Computed values

compound	symmetry	system	theory	remark	50% accumulation frequency of the lattice thermal conductivity [THz]	phonon mean free path at 50% cumulative thermal conductivity [nm]
wurtzite AlN	#186	point defect Mg_i, charge state 0, defect concentration 1×10²⁰ cm⁻³, T = 300 K, within the RTA	r2SCAN + T-matrix and Boltzmann transport	this method missed its lab check	2.6	940
4H-SiC	-	point defect N_i, 4H host, 1×10²⁰ defects per cm³ in charge state -1, single-mode RTA at 300 K, scattering by free electrons and holes omitted	r2SCAN + T-matrix and Boltzmann transport	this method missed its lab check on dopants that give free carriers; the defect's scattering is probably a little low	2.6	1400
beta-Si3N4	#176	point defect Zn_i, charge state 0, defect concentration 1×10²⁰ cm⁻³, T = 300 K, within the RTA	r2SCAN + T-matrix and Boltzmann transport	this method missed its lab check; this method makes the pure crystal's conductivity far too high; rough, as an atom is too loosely held to be harmonic	4.1	220
hexagonal GaN	-	point defect Nb_Ga, charge state +1, 1 unpaired electron, free-carrier scattering neglected, defect concentration 1 × 10²⁰ cm⁻³, T = 300 K, RTA	r2SCAN + T-matrix and Boltzmann transport	this method missed its lab check on dopants that give free carriers; the defect's scattering is probably a little low; leaves out scattering by the defect's spin or reorientation	3.9	180